crystal; functional; remark; result
Zr_Mo with an adjacent S vacancy in freestanding single-layer 2H-MoS2; r²SCAN+rVV10; not checked against measurements; formation energy when neutral (from hcp Zr, bcc Mo and α-S) 2.21 eV
F on S's site in free-standing monolayer 2H-WS2; HSE06; not checked against measurements; ΔH_f of the neutral defect from F2 gas and α-S 0.09 eV
an adatom of Cl on free-standing monolayer 2H-MoTe2; r²SCAN+rVV10; not checked against measurements; E^f[D^0] with Cl2(g) as the reservoir -0.09 eV
Sn substitutional at the W site of freestanding single-layer 2H-WSe2; r²SCAN+rVV10; "a lower bound, as the guest's own compounds aren't counted; not checked against measurements"; "uncharged-defect formation energy (W-rich, μ_Sn from bulk α-Sn) 4.17 eV; uncharged-defect formation energy (Se-rich, μ_Sn from bulk α-Sn) 2.55 eV"